1. OH-saturated 4H-SiC(0001), each outermost Si carrying one OH, ordered monolayer of the silanetriol C12H12O3Si (O-H* + R-Si(OH)3 → O-Si(OH)2R* + H2O, R = biphenyl-4-yl), molecules packed at 4.07 per nm², 2 to a cell: rev-vdW-DF2 (remark: on the hexagonally stacked one of this polytype's two terraces; the silanes aren't cross-linked) mean number of bonds to the surface 1 per molecule, mean bond length from the molecule's Si to the surface's O 1.64 Å
2. uncoated GaN(10-10) substrate, ordered monolayer of the carboxylic acid C7HF5O2 (R-COOH → RCOO* + H*, R = pentafluorophenyl, H* on a surface anion), molecules packed at 3.04 per nm², 1 to a cell: rev-vdW-DF2 mean number of bonds to the surface 2 per molecule, mean bond length from the molecule's O to the surface's Ga 2.01 Å